Simulation summary

Compound & Case & Functional & Remark & Result \\
\hline
pristine AlN (10$\bar{1}$0) facet & surface Al atom (bonded to H and 3 N; 0.1 Å below the adsorbate-free surface's top heavy atom) beside intact adsorbed SiH2I2, coverage 1.08 per nm² & HSE06 ΔSCF on r²SCAN+rVV10 geometries & its lab check passed, but had no case like this; its calibration, in a metal, may not carry over; at best metastable, as a reacted form is lower & BE(Al 2p3/2) relative to E$_{vac}$ of the surface prior to adsorption (single-line experimental calibration) 78.47 eV \\
amorphous Al2O3 with 7.2 OH per nm² & surface Al atom (bonded to 5 O, and to N of the adsorbate; 1.9 Å below the adsorbate-free surface's top heavy atom) beside intact adsorbed (3-aminopropyl)triethoxysilane, coverage 0.45 per nm² & r²SCAN ΔSCF on r²SCAN+rVV10 geometries & its lab check passed, but had no case like this; one small patch, and a learned potential made the glass; the surface is metastable, as it has a lower form; its calibration, in a metal, may not carry over & BE(Al 2p3/2) relative to E$_{vac}$ of the surface prior to adsorption (single-line experimental calibration) 79.59 eV \\
bare Al(111) slab & surface Al atom (bonded to 2 Al, and to 2 F and N of the adsorbate; 1.4 Å above the adsorbate-free surface's top heavy atom) beside reacted NF3 (split into N (on Al) and 3 × F (on Al)), coverage 0.91 per nm² & RPBE ΔSCF on r²SCAN+rVV10 geometries & its lab check passed, but had no case like this; other products may be lower & Al 2p3/2 binding energy (referenced to the Fermi level, calibrated to one measured line) 73.74 eV; Al 2p3/2 relative binding energy (substrate line set to zero) 1.09 eV \\